Crystal	System	Method	Remark	⁶⁷Zn NQCC (C_Q) [MHz]	Quadrupole asymmetry parameter η
a-InGaZnO4 model prepared by cooling at 270 K/ps	Zn atom (bonded to 4 O; 3.61 Å from the defect) at interstitial H (charge +1; as a hydroxyl; nearest metals Zn at 2.4 Å, Zn at 2.5 Å, Ga at 2.6 Å, In at 2.8 Å and Zn at 2.8 Å)	r2SCAN	such values missed their lab check; a learned potential made the glass; includes a lasting rearrangement of the glass	15.4	0.67